Computed values

A (110) slab of cubic MoW₂Nb [F4̄3m, no. 216] (4.5 Å film) was studied in DFT (PBEsol) (remark: doubtful), where its near-Fermi-level density of states (DOS, window half-width ≈ 0.2 eV) equals 0.935 states/eV per atom.
A (110) slab of tetragonal Al₄Co₂Ru₃Nb [P4mm, no. 99] (6.4 Å film) was studied in HISS (remark: doubtful), where its near-Fermi-level density of states (DOS, window half-width ≈ 0.2 eV) equals 0.321 states/eV per atom.
Within DFT (LDA), the (111) surface of Sc6In2N [Fm-3m] (15.4 Å film) is found to have a near-Fermi-level density of states (DOS, window half-width ≈ 0.2 eV) of 1.076 states/eV per atom.
Within rev-vdW-DF2, rhombohedral Cu₂Ni₂Ru [R3̄m, no. 166] is found to have a near-Fermi-level density of states (DOS, window half-width ≈ 0.2 eV) of 0.863 states/eV per atom.
The (10-10) surface of Ca2HfIr3 [P63/mmc] (4.9 Å film) was studied in hybrid DFT (HSE06), where its near-Fermi-level density of states (DOS, window half-width ≈ 0.2 eV) equals 0.577 states/eV per atom.
Within hybrid DFT (HSE06), tetragonal Ga₄CuCo₅ [P4/mmm, no. 123] is found to have a near-Fermi-level density of states (DOS, window half-width ≈ 0.2 eV) of 0.302 states/eV per atom, a spin polarisation near the Fermi level of -12.81 % and a largest single-site spin moment (m_max) of 1.835 μB.
A slab cut parallel to the (100) plane of ordered Hf₀.₈Ti₀.₂C (about 7 Å thick ({310} on the underlying cubic axes), with Si for the outermost C) was studied in DFT (PBEsol), where its near-Fermi-level density of states (DOS, window half-width ≈ 0.2 eV) equals 0.369 states/eV per atom.
Within DFT (r2SCAN), a slab cut parallel to the (101) plane of Sc₂Y₂La (about 12 Å thick (on the ordered crystal's own axes), with Hf for the outermost Sc) is found to have a near-Fermi-level density of states (DOS, window half-width ≈ 0.2 eV) of 1.454 states/eV per atom.
Within DFT (LDA), the (110) surface of Pd2ZnIn [Fm-3m] (8.9 Å film) is found to have a near-Fermi-level density of states (DOS, window half-width ≈ 0.2 eV) of 0.416 states/eV per atom.
Within SG4, a (110) slab of tetragonal Al₄Ru₅Nb [P4/mmm, no. 123] (8.6 Å film) is found to have a near-Fermi-level density of states (DOS, window half-width ≈ 0.2 eV) of 0.826 states/eV per atom.
A slab cut parallel to the (110) plane of GaIrRuCr (about 10 Å thick, with V for the outermost Cr) was studied in DFT (r2SCAN), where its near-Fermi-level density of states (DOS, window half-width ≈ 0.2 eV) equals 0.427 states/eV per atom, its spin polarisation near the Fermi level equals 0.50 % and its largest single-site spin moment (m_max) equals 2.393 μB.
A (110) slab of tetragonal Pd₅ZrSc₄ [P4/mmm, no. 123] (9.1 Å film) was studied in DFT (PBEsol), where its near-Fermi-level density of states (DOS, window half-width ≈ 0.2 eV) equals 0.726 states/eV per atom.